the Σ21 [11-2] symmetric tilt grain boundary with a (4-21) boundary plane in fcc iridium was studied in r2SCAN meta-GGA, where its distance from the center of the largest interstitial hole to the nearest nucleus equals 2.27 Å.
the asymmetric 52.2° grain boundary (3 -4 0)/(2 -11 10) (Σ75) in fcc Rh was studied in r2SCAN meta-GGA, where its maximum interstitial hole radius, hole centre to nearest atom centre equals 2.19 Å.
Within r2SCAN meta-GGA, the Σ51 (117)[1-10] symmetric tilt grain boundary in CsCl-type RhAl is found to have a distance from the center of the largest interstitial hole to the nearest nucleus of 2.14 Å.
Within r2SCAN meta-GGA, hcp Ru (11-29)[1-100] symmetric tilt grain boundary is found to have a distance from the center of the largest interstitial hole to the nearest nucleus of 2.17 Å.